DFT results

r2SCAN+SOC gives a neutral Au-on-Sc antisite (next to 6 Au, 2 Pt and 6 Sc) in Sc4PtAu3 (Pmmm) (32-atom cell) an average DOS within approximately ±0.4 eV of the Fermi level of 0.573 states/eV per atom.
r2SCAN+SOC gives a magnesium atom occupying a titanium lattice site (Mg_Ti) in NiAs-type TiS (1 in 18) an average DOS within approximately ±0.4 eV of the Fermi level of 0.644 states/eV per atom.